Calculated properties

PbCs2ClBr5 (I4mm, No. 107) by PET-OMAD-S+D3(BJ) (machine-learned potential) -> Hill-averaged shear modulus G_H 9.09 GPa, Young's modulus E in the Hill approximation 23.20 GPa, C11 32.26 GPa, C12 7.47 GPa, C13 12.75 GPa, C33 24.74 GPa
SnHgCu2Se2Te2 (Fmm2, No. 42) by PET-OMAD-S (machine-learned potential) -> Hill-averaged shear modulus G_H 18.00 GPa, Young's modulus E in the Hill approximation 48.57 GPa, ν_H 0.349, polycrystalline P-wave velocity 3.415 km s⁻¹, S-wave velocity of the polycrystalline material 1.644 km s⁻¹, θ_D^el 183.9 K
Ga3WHf2 (R-3m, No. 166) by PET-OMAD-S (machine-learned potential) -> Hill-averaged shear modulus G_H 80.70 GPa, Young's modulus E in the Hill approximation 204.2 GPa, C11 234.3 GPa, C12 96.71 GPa, C13 94.53 GPa, C33 264.2 GPa
AlY3 (Pm-3m, No. 221) by PET-OMAD-S (machine-learned potential) -> Hill-averaged shear modulus G_H 36.82 GPa, Young's modulus E in the Hill approximation 88.26 GPa, C11 87.12 GPa, C12 29.60 GPa, C44 43.44 GPa, ν_H 0.198
Al2CuRh (P6_3mc, No. 186) by MACE-MPA-0 (machine-learned potential) -> Hill-averaged shear modulus G_H 57.14 GPa, Young's modulus E in the Hill approximation 151.0 GPa, C11 248.7 GPa, C12 97.89 GPa, C13 88.64 GPa, C33 221.2 GPa
Al3BN2P2 (P-4m2, No. 115) by MACE-MPA-0 (machine-learned potential) -> Hill-averaged shear modulus G_H 70.18 GPa, Young's modulus E in the Hill approximation 177.5 GPa, C11 215.9 GPa, C12 50.61 GPa, C13 100.4 GPa, C33 200.2 GPa
Mg3Cd2HgTe6 (P3m1) by PET-MAD-S 1.6 (machine-learned potential) -> Hill-averaged shear modulus G_H 13.59 GPa, Young's modulus E in the Hill approximation 36.33 GPa, C11 56.71 GPa, C12 29.91 GPa, C13 24.05 GPa, C33 63.25 GPa
K4Na2AsSb (P-6m2) by DFT-PBEsol -> Hill-averaged shear modulus G_H 10.20 GPa, Young's modulus E in the Hill approximation 25.26 GPa, C11 32.91 GPa, C12 10.89 GPa, C13 7.19 GPa
magnesium sulphide (P6_3mc, No. 186), input structure in space group P63mc by DFT (r2SCAN) -> Hill-averaged shear modulus G_H 21.37 GPa, Young's modulus E in the Hill approximation 57.40 GPa, total energy with respect to the P42/mnm structure -22.50 meV atom⁻¹, ν_H 0.343, polycrystalline P-wave velocity 6.572 km s⁻¹
Hg3Cd3Se2TeS3 (Cm, No. 8) by PET-OMAD-S (machine-learned potential) -> Hill-averaged shear modulus G_H 14.06 GPa, Young's modulus E in the Hill approximation 38.68 GPa, maximum zone-centre phonon frequency ω_max of the modelled cell 267.9 cm-1, mixing enthalpy with respect to Cm Cd3Hg3Se2Te4 and Cm Cd3Hg3Se2S4 15.87 meV atom⁻¹, ν_H 0.375, polycrystalline P-wave velocity 3.261 km s⁻¹
B4NP2As (Pm, No. 6) by DFT-PBEsol -> Hill-averaged shear modulus G_H 140.8 GPa, Young's modulus E in the Hill approximation 336.7 GPa, ν_H 0.195, Vickers hardness predicted by an empirical model 21.27 GPa, polycrystalline P-wave velocity 9.837 km s⁻¹, S-wave velocity of the polycrystalline material 6.053 km s⁻¹
Pt2TiZrSi2 (P-4m2, No. 115) by PET-OMAD-S (machine-learned potential) -> Hill-averaged shear modulus G_H 65.37 GPa, Young's modulus E in the Hill approximation 173.8 GPa, C11 268.1 GPa, C12 106.9 GPa, C13 135.2 GPa, C33 236.9 GPa
CdZnSr2Ba2 (Amm2, No. 38) by PET-MAD-S 1.6 (machine-learned potential) -> Hill-averaged shear modulus G_H 9.96 GPa, Young's modulus E in the Hill approximation 24.74 GPa, maximum zone-centre phonon frequency ω_max of the modelled cell 109.3 cm-1, mixing enthalpy with respect to Cmmm Ba4ZnCd and Cmmm Sr4ZnCd 4.095 meV atom⁻¹, ν_H 0.242, polycrystalline P-wave velocity 2.660 km s⁻¹
tribarium silicate (P-43m, No. 215) by rigid-ion Morse (force field) -> Hill-averaged shear modulus G_H 29.86 GPa, Young's modulus E in the Hill approximation 76.84 GPa, C11 88.81 GPa, C12 45.56 GPa, C44 37.08 GPa, ν_H 0.286
SrCd3C4N8 (R-3m) by PET-OMAD-S (machine-learned potential) -> Hill-averaged shear modulus G_H 23.24 GPa, Young's modulus E in the Hill approximation 63.76 GPa, C11 103.4 GPa, C12 50.99 GPa, C13 68.97 GPa, C33 217.2 GPa
antiperovskite SnCa3O (Pm-3m, No. 221) by DFT (r2SCAN) -> Hill-averaged shear modulus G_H 51.48 GPa, Young's modulus E in the Hill approximation 120.3 GPa, C11 122.0 GPa, C12 29.78 GPa, C44 55.41 GPa